[GGA-PBE] rhombohedral NiAl3 [R-3m]: out-of-plane (c-axis) ρλ product = 13.83 10⁻¹⁶ Ω m²
[GGA-PBE] K2La2Zr3O10 [I4/mmm] (remark: doubtful): hole eff. mass (directional harmonic avg.) = 2.112 m_0
[LDA] hexagonal InAlN2 [P-6m2]: volume = 12 A^3/atom
[vdW-DF] hexagonal LaAgNi [P-6m2] (remark: without LO-TO splitting): highest optical phonon frequency at Γ = 180 cm^-1
[PBE+D3(BJ)] rhombohedral BAlPSb [R3m], P = 4 GPa: average DOS within approximately ±0.2 eV of the Fermi level = 0.307 states/eV per atom, Fermi velocity averaged over the Fermi surface = 9.454 10⁵ m/s
[r2SCAN+rVV10] rhombohedral Mo4Se3 [R-3m] (remark: doubtful: it includes the strain energy of another functional's geometry): formation energy = 0.1 eV atom⁻¹
[PBE+D3(BJ)] tetragonal InGaO2 [P4mm] (remark: doubtful): c = 4.449 Å, ⟨dNN⟩ (In site, 4-fold coordination) = 2.232 Å
[SevenNet-l3i5 (machine-learned potential)] cubic AlCoO3 [Pm-3m]: volume = 10 A^3/atom